DFT results

Compound; Space group; System; Functional; Remark; Result
Na₂ScCrO₄; P2/m; -; r²SCAN+rVV10; -; magnetic moment per atom 0.4 Bohr magnetons per atom
Hf3ZrO8; P-42m; -; DFT (r2SCAN); -; computed direct gap Eg,dir 5.085 eV
VCoNiSi₃; R3m; +2.25% strain along [1-100], no Poisson relaxation; SevenNet-0 (machine-learned potential); -; "E_strain 5.166 meV atom⁻¹; uniaxial normal stress (compression negative) 5.409 GPa"
C14H4Cl6N4; P-1; -; r²SCAN+D3(BJ); -; V/N 14 Å3/atom
CoGa₂SSe₃; P1; -; DFT (r2SCAN); not the ground state; V/N 23 Å3/atom
HfZrTiTe6; Cm; -; DFT (LDA); doubtful: it includes the strain energy of another functional's geometry; formation enthalpy -0.8 eV per atom
Ti₁₂CO₃N₂; Cmm2; -; HSE03; -; computed band gap 0.0 eV
Co₄PtFe; Pmm2; -; OFR2; doubtful: it includes the strain energy of another functional's geometry; formation enthalpy 0.0 eV per atom
CsKCdPb; Ama2; -; DFT (PBEsol); -; K0 13 GPa
ordered Mg₀.₅Zn₀.₅S; P-4m2; +1.5% isotropic strain within the (001) plane; SevenNet-l3i5 (machine-learned potential); without LO-TO splitting; maximum zone-center phonon frequency (no LO-TO splitting) 337 cm-1
Ba₄Sr₆NiPd; Pmmm; -; DFT (PBEsol); -; V/N 47 Å3/atom
Mn₄CoRh₇Al₄; P-43m; -; SevenNet-0 (machine-learned potential); -; formation enthalpy -0.7 eV per atom